{"formula": "Zn4S2SeTe", "sg": "P4mm", "xc": "GGA-PBEsol", "formation energy [eV/atom]": -0.40}
{"formula": "Ba4Hf3TiO12", "sg": "Amm2", "xc": "GGA-PBEsol", "formation energy [eV/atom]": -3.37}
{"formula": "VFePtPd", "sg": "I-4m2", "xc": "DFT-LDA", "remark": "doubtful", "formation energy [eV/atom]": -0.27}
{"formula": "ZrTaSnTe6", "sg": "P3m1", "xc": "r2SCAN+D3(BJ)", "formation energy [eV/atom]": -0.49}
{"formula": "HfRhCuSi2", "sg": "I-4m2", "xc": "r²SCAN", "formation energy [eV/atom]": -0.70}
{"formula": "Pb3GeO4", "sg": "I4mm", "xc": "GGA-PBEsol", "remark": "doubtful: it relaxed to a cell whose proportions differ from the given one's by over 8%", "formation energy [eV/atom]": -1.12}
{"formula": "Zr2SSeTe2", "sg": "P3m1", "xc": "r2SCAN+D3(BJ)", "formation energy [eV/atom]": -1.39}
{"formula": "InGaSeTe", "sg": "P3m1", "xc": "rVV10", "formation energy [eV/atom]": -0.37}